monoclinic Li4MnTiO6 [C2, #5] was studied in r2SCAN+U, where its me* equals 4.30 m₀.

Within r2SCAN+U, trigonal KCeMo2O8 [P-3m1, #164] is found to have a me* of 2.90 m₀.

monoclinic CaLaCrTiO6 [Pc, #7] was studied in r2SCAN+U, where its me* equals 1.30 m₀.

Within r2SCAN+rVV10, Hg2SiTe4 [I-4] is found to have a me* of 0.14 m₀.

HgBeTe2 [Cm] was studied in r2SCAN+rVV10, where its me* equals 0.25 m₀.

monoclinic K2LiVO4 [C2/m, #12] was studied in r2SCAN, where its me* equals 11.00 m₀.

triclinic TlSeS2 [P1, #1] was studied in r2SCAN+rVV10, where its me* equals 0.59 m₀.

Na3In3RuO8 [R-3m] was studied in r2SCAN, where its me* equals 8.30 m₀.

Within r2SCAN+rVV10, trigonal PbHgPuBr6 [P312, #149] is found to have a me* of 1.90 m₀.

Within r2SCAN, tetragonal Cs2KRuOF5 [I4mm, #107] is found to have a me* of 21.00 m₀.

Bi2Ge3S6 [C2/m] was studied in r2SCAN, where its me* equals 0.54 m₀.

Within r2SCAN+rVV10, triclinic C14H19N [P-1, #2] is found to have a me* of 5.10 m₀.

Within r2SCAN+rVV10, monoclinic La4N2TeSe2 [C2/m, #12] is found to have a me* of 0.70 m₀.

tetragonal K2Cu2TiS4 [P4_2/mcm, #132] was studied in r2SCAN, where its me* equals 1.20 m₀.

Within r2SCAN, orthorhombic PtS2 [Pnma, #62] is found to have a me* of 0.89 m₀.

Hg(ClO4)2·6H2O [P-3m1] was studied in r2SCAN+rVV10, where its me* equals 0.89 m₀.

Within r2SCAN+rVV10, monoclinic C14H8Br2 [P2_1, #4] is found to have a me* of 5.90 m₀.

rhombohedral HgRhF6 [R-3, #148] was studied in r2SCAN, where its me* equals 16.00 m₀.

monoclinic CuGa2Se3Br [Cm, #8] was studied in r2SCAN+rVV10, where its me* equals 0.21 m₀.

Within r2SCAN+U, SrCrReO6 [P312] is found to have a me* of 2.40 m₀.

Within r2SCAN, rhombohedral CmAlH6 [R-3m, #166] is found to have a me* of 0.46 m₀.

Within r2SCAN, orthorhombic NaAlSiO4 [Pca2_1, #29] is found to have a me* of 0.50 m₀.

trigonal CsKPtF6 [P-31c, #163] was studied in r2SCAN, where its me* equals 21.00 m₀.

Rb2CeCuF8 [P-1] was studied in r2SCAN, where its me* equals 19.00 m₀.

triclinic C30H36B2O4 [P-1, #2] was studied in r2SCAN+rVV10, where its me* equals 13.00 m₀.

Within r2SCAN+U, Ca3Mn2O7 [I4/mmm] is found to have a me* of 0.42 m₀.

Within r2SCAN, rhombohedral Li3NdSe3 [R-3, #148] is found to have a me* of 1.10 m₀.

Within r2SCAN, tetragonal AgPdInF6 [P4_2nm, #102] is found to have a me* of 26.00 m₀.

monoclinic NaY(PO4)F [C2/m, #12] was studied in r2SCAN, where its me* equals 0.53 m₀.

Ba2BiNpO6 [C2/m] was studied in r2SCAN, where its me* equals 22.00 m₀.

Within r2SCAN+rVV10, trigonal NaAgPuBr6 [P-31c, #163] is found to have a me* of 9.50 m₀.

triclinic Li6Ti2O7 [P-1, #2] was studied in r2SCAN, where its me* equals 3.00 m₀.